DFT results

Crystal	Symmetry	Method	Theoretical density [g/cm^3]	Formation energy with respect to competing phases [meV per atom]	Cohesive energy E_c [eV atom⁻¹]
ZrSn2O6	Pbcn, #60	DFT (r2SCAN)	6.47	30	5.68